According to rev-vdW-DF2 with HSE06 band edges, Nb on Mg's site in MgZn3Se4 (P-43m) (an ordered alloy, with the pure elements as reservoirs) (remark: not checked against measurements) has a defect formation enthalpy with the Fermi energy at midgap of 2.92 eV and a stable charge state q at midgap E_F of 1 e.

At the DFT-r2SCAN level, polar orthorhombic (Pca21) HfO2 with La on 6.25% of the cation sites and H on 3.12% of the anion sites (stress-free, one quasi-random Hf30La2O62H2 cell, lowest unconstrained path found for polarization reversal in 32 formula units) (remark: not checked against measurements) shows a ΔE_sw (switching barrier) of 44.7 meV per formula unit.

At the HSE06-D3(BJ) on r2SCAN+rVV10 geometries level, an antiparallel bilayer of MoGe2N4 midway between AbBcBbA BaAcAaB and AbBcBbA CbBaBbC stacking (stacking listed bottom to top, anions in uppercase) (remark: not checked against measurements; sensitive to the layer spacing, which this method didn't relax) shows a ΔE vs. AbBcBbA BaAcAaB stacking of 54.22 meV per unit cell.

According to RPBE//rev-vdW-DF2, the reaction 2 MoOCl4(g) + 8/7 (CH3)2NNH2(g) → Mo2N(s) + 6/7 CO2(g) + 8/7 HCN(g) + 2/7 CO(g) + 1/14 N2(g) + 8 HCl(g) (remark: this method missed its lab check, putting depositions too far uphill) has a reaction energy without zero-point or thermal corrections of 3.54 eV, a reaction Gibbs energy at 200 °C with all gaseous species at partial pressures of 1 bar of -2.13 eV, a reaction Gibbs energy at 300 °C with all gaseous species at partial pressures of 1 bar of -3.11 eV and a reaction Gibbs energy at 400 °C with all gaseous species at partial pressures of 1 bar of -4.11 eV.

According to G0W0@r2SCAN + r2SCAN relaxation energies, a N_i center in rhombohedral LAO (R-3c, #167) (remark: a lower state may be missing; r2SCAN misplaces the host's 4f levels; a charge may not be stable; the host's gap may be too narrow; not converged with the cell's size; not checked against measurements) has a (+/2+) defect level above the top of the valence band of 1.82 eV.

According to TASK, V_As close to the interface of Al2O3 and As-terminated In0.5Ga0.5As(001) (3.8 Å into the In0.5Ga0.5As from interface 1, the upper As-terminated (001) face of In0.5Ga0.5As against Al2O3, site bonded to 2 Ga + 2 In) (remark: one site in one model; a metastable level in HSE06; includes a wider rearrangement of the stack; not converged with the cell's size; the same calculation in HSE06 missed its lab check) has an E_t − E_v (0/-1), In0.5Ga0.5As of 0.37 eV and an E_t − E_v (-1/-2), In0.5Ga0.5As of 0.45 eV.

According to rev-vdW-DF2, the reaction Cu(P(CH3)3)(acac)* → Cu(CH3C(O)CHC(CH2)O)(P(CH3)3)* + H* on Al-terminated θ-CuAl2(001) precovered with 5.5 C2H5 per nm² (1.83 nm² cell, acac: acetylacetonate) (remark: this method missed its lab check on clean surfaces' barriers; the surface itself rearranges; an adsorbed state may be short-lived; it may split as it lands; the layer rearranges into a higher form than its reference, and a lower one may exist) has an energy barrier for the surface reaction from the adsorbed initial state of 1.57 eV.

At the RPBE level, Zn at the coincidence interface of Ru(0001) with Ti(0001) (one solute atom per 1.01 nm², matched at 16:13 surface cells, rotated by 13.9°, Ti strained by 2.2% and 2.2%) (remark: the same calculation in r2SCAN missed its lab check; an idealized interface, with no sites tried inside the Ti; the conductor would break within itself first) shows a solute-induced change in the work of separation per solute atom in the Rice-Wang model, solute on the Ru side after fracture (negative = embrittling) of -0.74 eV.